Simulation summary

Calculations on the Wulff shape of non-polar orthorhombic (Pbcn) Hf0.5Zr0.5O2 (with water at a chemical potential of -1.0 eV from a free molecule's energy at 0 K, built from the faces (001), (010), (011), (100), (101), (110), (111)) with r²SCAN+rVV10 (remark: not checked against measurements) yield an area percentage of (110) facets of 35 %, an area percentage of (111) facets of 29 %, an area percentage of (010) facets of 4 %, an area percentage of (100) facets of 4 % and an area percentage of (011) facets of 7 %.